DFT results

Ge1 Pb3 S1 Se1 Te2 (#25)
functional: SevenNet-l3i5 (machine-learned potential)
maximum phonon frequency at Γ (simulation cell): 170.3 cm^-1

SbP (P21)
functional: PBE+D3(BJ)
maximum phonon frequency at Γ (simulation cell): 290.5 cm^-1

C3 Si1 (#115)
functional: LDA
maximum phonon frequency at Γ (simulation cell): 1076 cm^-1

Al3 In1 N4 (#47)
functional: r²SCAN
maximum phonon frequency at Γ (simulation cell): 756.9 cm^-1

double perovskite Sr2LiReO6 (#225)
functional: GGA-PBE
maximum phonon frequency at Γ (simulation cell): 811.3 cm^-1

S1 Se2 (#5)
functional: PBE+D3(BJ)
maximum phonon frequency at Γ (simulation cell): 305.1 cm^-1
enthalpy of mixing ΔH_mix with respect to pure P3121 selenium and P3121 sulfur: 27.19 meV atom⁻¹

MgScIn5HfO12 (C2)
functional: MACE-MPA-0+D3(BJ) (machine-learned potential)
maximum phonon frequency at Γ (simulation cell): 747.0 cm^-1

As3 Ga4 P1 (#215)
functional: GFN1-xTB (tight binding)
maximum phonon frequency at Γ (simulation cell): 289.3 cm^-1
mixing energy relative to GaAs and GaP in the F-43m structure: -14.63 meV atom⁻¹

cubic perovskite sodium zinc fluoride
functional: GGA-PBE
maximum phonon frequency at Γ (simulation cell): 542.4 cm^-1

As2 Ga1 In1 (#8)
functional: PET-MAD-S 1.6 (machine-learned potential)
maximum phonon frequency at Γ (simulation cell): 242.5 cm^-1

AlSe (C2/m)
functional: PET-OMat-S+D3(BJ) (machine-learned potential)
maximum phonon frequency at Γ (simulation cell): 458.7 cm^-1

Al2 Ga2 In1 N6 Y1 (#8)
functional: MACE-MPA-0 (machine-learned potential)
maximum phonon frequency at Γ (simulation cell): 647.7 cm^-1